Simulation summary

Q: What does rev-vdW-DF2//r2SCAN+rVV10 give for butanethiol adsorbed on clean Cu(110) (cell footprint 1.08 nm²) (remark: this method missed its lab check on desorption)?
A: The molecular adsorption energy (negative if bound) is -1.06 eV.

Q: What does r2SCAN+rVV10 give for dicarbonyl(methylcyclopentadienyl)(nitrosyl)molybdenum adsorbed on a full inhibitor layer of aniline (bound by aniline + OH* → C6H6N* + H2O; 4.5 per nm²), less one molecule per cell, on amorphous Al2O3 surface with an OH density of 7.2 nm⁻² (cell footprint 1.11 nm²) (remark: not checked against measurements; one patch of a glass that a learned potential made; the slab has a lower form)?
A: The molecular adsorption energy (negative if bound) is -0.64 eV.

Q: What does rev-vdW-DF2//r2SCAN+rVV10 give for MoO2Cl2 adsorbed on a full inhibitor layer of thiophene (bound by thiophene → C4H3S* + ½ H2; 3.9 per nm²), less one molecule per cell, on clean TiN(100) (cell footprint 1.78 nm²) (remark: not checked against measurements; its electronic state is in doubt)?
A: The molecular adsorption energy (negative if bound) is -3.69 eV.

Q: What does optB88-vdW//r2SCAN+rVV10 give for HfCl4 adsorbed on a full inhibitor layer of bis(dimethylamino)dimethylsilane (bound by SiMe2(NMe2)2 → SiC6H17N2* + ½ H2; 2.0 per nm²), less one molecule per cell, on clean Mo(110) (cell footprint 1.54 nm²) (remark: not checked against measurements)?
A: The molecular adsorption energy (negative if bound) is -2.74 eV.

Q: What does optB88-vdW//r2SCAN+rVV10 give for MoOCl4 adsorbed on disordered RuO2 layer on Ru(0001), with 3.8 OH per nm² (a model of ruthenium's native oxide) (1.57 nm² cell) (remark: not checked against measurements; includes a rearrangement of the surface; its electronic state is in doubt; one patch of a glass that a learned potential made)?
A: The molecular adsorption energy (negative if bound) is -2.04 eV.

Q: What does r2SCAN+rVV10 give for SnCl4 adsorbed on H/Si(110) (1 H on each first-layer Si) (cell footprint 1.25 nm²) (remark: not checked against measurements)?
A: The molecular adsorption energy (negative if bound) is -0.35 eV.

Q: What does r2SCAN+rVV10 give for bis(ethylbenzene)molybdenum adsorbed on clean Ru(0001) (cell footprint 1.01 nm²) (remark: a structure isn't fully relaxed; crowded by its periodic images; the adsorbed molecule has a nearly broken bond)?
A: The molecular adsorption energy (negative if bound) is -3.41 eV.

Q: What does r2SCAN+rVV10 give for pyridine adsorbed on OH- and NH-terminated β-Si3N4(0001) (6.0 OH/nm², 6.0 NH/nm²) (cell footprint 1.50 nm²) (remark: not checked against measurements; the slab has a lower form)?
A: The molecular adsorption energy (negative if bound) is -0.80 eV.

Task: estimate the optB88-vdW//r2SCAN+rVV10 result for dimethylbis(methylcyclopentadienyl)hafnium adsorbed on a full inhibitor layer of bis(dimethylamino)dimethylsilane (bound by SiMe2(NMe2)2 + H* → SiC4H12N* + C2H7N; 1.7 per nm²) on amorphous HfO2 surface with an OH density of 6.7 nm⁻² (cell footprint 1.19 nm²) (remark: not checked against measurements; crowded by its periodic images; one patch of a glass that a learned potential made).
Answer: molecular adsorption energy (negative if bound) -0.94 eV

Task: estimate the r2SCAN+rVV10 result for MoO2Cl2 adsorbed on a full inhibitor layer of butanethiol (bound by BuSH → C4H9* + S* + ½ H2; 2.7 per nm²), less one molecule per cell, on clean W(110) (cell footprint 1.48 nm²) (remark: not checked against measurements).
Answer: molecular adsorption energy (negative if bound) -4.03 eV

Q: What does rev-vdW-DF2//r2SCAN+rVV10 give for (cyclopentadienyl)tris(dimethylamido)hafnium adsorbed on methylated a-SiO2 (SiOCH model) with 2.8 Si-CH3 and 1.4 OH per nm² (cell footprint 1.45 nm²) (remark: not checked against measurements; one patch of a glass that a learned potential made; the slab may have a lower form)?
A: The molecular adsorption energy (negative if bound) is -0.91 eV.

Q: What does r2SCAN+rVV10 give for HfCl4 adsorbed on a full inhibitor layer of bis(dimethylamino)dimethylsilane (bound by SiMe2(NMe2)2 + H* → SiC4H12N* + C2H7N; 3.1 per nm²) on amorphous Ta2O5 surface with an OH density of 4.7 nm⁻² (cell footprint 1.27 nm²) (remark: not checked against measurements; one patch of a glass that a learned potential made; the slab has a lower form)?
A: The molecular adsorption energy (negative if bound) is -0.44 eV.

Q: What does optB88-vdW//r2SCAN+rVV10 give for tetrakis(dimethylamido)hafnium adsorbed on a full inhibitor layer of trimethoxy(propyl)silane (bound by Si(nPr)(OMe)3 → SiC6H15O3* + ½ H2; 1.8 per nm²) on bare Pt(111) (1.67 nm² cell) (remark: not checked against measurements)?
A: The molecular adsorption energy (negative if bound) is -1.01 eV.

Task: estimate the optB88-vdW//r2SCAN+rVV10 result for tetrakis(dimethylamido)hafnium adsorbed on a full inhibitor layer of trimethoxy(propyl)silane (bound by Si(nPr)(OMe)3 → SiC5H13O2* + CH3O*; 1.3 per nm²) on clean C54-TiSi2(001) surface (cell footprint 1.57 nm²) (remark: not checked against measurements; the slab has a lower form).
Answer: molecular adsorption energy (negative if bound) -1.02 eV